DFT results

According to r2SCAN meta-GGA, RuCoBaP2 (I-4m2) has an occupation n_3p per P atom of 3.9 and an occupied P 3p band center relative to the Fermi level of -4.47 eV.

At the r2SCAN meta-GGA level, Ag2Sr2Ba (P21/m) shows a DOS at the Fermi level of 0.70 per eV per atom.